{"formula": "hafnium disulphide", "sg": "P63mc", "xc": "DFT (PBE)", "calculated Eg [eV]": 0.92, "lab value": "HfS2 (phase not stated): band gap = 1.96 eV (single crystal, 298 K, indirect, E perpendicular to c, optical transmission)"}